DFT results

Formula  Symmetry  Case  Method  Result
rhombohedral Al2PAs  R-3m, rhombohedral  +0.8% (0001) biaxial strain  PET-OMat-S (machine-learned potential)  energy relative to the unstrained cell 1.100 meV/atom; mean in-plane stress, positive in tension 1.250 GPa
CdZn5Te6  P-4m2  -  PET-OMat-S (machine-learned potential)  mean lattice thermal conductivity at 300 K 6.963 W/(m K); lattice thermal conductivity across the c axis at 300 K 7.832 W/(m K); lattice thermal conductivity along the c axis at 300 K 5.225 W/(m K); mean lattice thermal conductivity at 300 K with a single isotope of each element 7.131 W/(m K)
tetragonal MgSc2Zr  P4mm, tetragonal  -  HSE06  density of states within about 0.2 eV of the Fermi level 0.666 states/eV per atom; mean Fermi velocity 3.281 10⁵ m/s
CsRb3I8  Cm  -  PBEsol  lowest optical phonon at the zone centre (negative if imaginary) 14.86 cm⁻¹